We ran RPBE on In located at the Σ7 (0001) twist grain boundary of hcp Ru (one solute atom per 1.33 nm²) (remark: the same calculation in r2SCAN missed its lab check) and found that its solute binding energy at the most stable site relative to a substitutional site in bulk Ru, negative if bound is -0.80 eV.
We ran r2SCAN meta-GGA on S at the coincidence interface of Ru(0001) with Ta-terminated WC-type TaN(0001) (substituting for Ru 0.8 Å from the interface plane, one solute atom per 1.01 nm², matched at 16:13 surface cells, rotated by 13.9°, TaN strained by 2.2% and 2.2%) (remark: not checked against measurements; an idealized interface, with no sites tried inside the TaN) and found that its E_seg relative to a substitutional site in bulk Ru (negative if bound) is -1.09 eV.
When P impurity at the coincidence-matched Ru(0001)/bilayer-graphene heterointerface (one solute atom per 0.82 nm², matched at 13:16 surface cells, rotated by 13.9°, graphene strained by -1% and -1%) is calculated with rev-vdW-DF2 (remark: not checked against measurements; an idealized interface, with no sites tried inside the graphene), the solute binding energy at the most stable site relative to a substitutional site in bulk Ru, negative if bound is -1.80 eV.